Calculated properties

Within r2SCAN+rVV10, monoclinic P21/c Hf0.25Zr0.75O2 with 6.25% cation-site Mg doping and 3.12% of O sites vacant for charge compensation (zero pressure, one Zr23Hf7Mg2O62 SQS) is found to have a monoclinic β angle of 99.2 deg and an average volume per cation of 34.74 Å³.